DFT results

Formula	Case	Method	Remark	Ir 4f7/2 core-level binding energy (CLBE, Fermi-level reference, aligned to one measured peak) [eV]	Ir 4f7/2 CLS relative to the substrate component [eV]
bare Ir(111)	surface Ir atom (bonded to 9 Ir, and to Cl of the adsorbate; level with the adsorbate-free surface's top heavy atom; one of 3 alike) beside the adsorbed product of the step TiCl4 → TiCl3* + Cl*, coverage 0.98 per nm²	PBEsol ΔSCF on r2SCAN+rVV10 geometries	its lab check passed, but had no case like this; the product may have lower forms	60.45	-0.35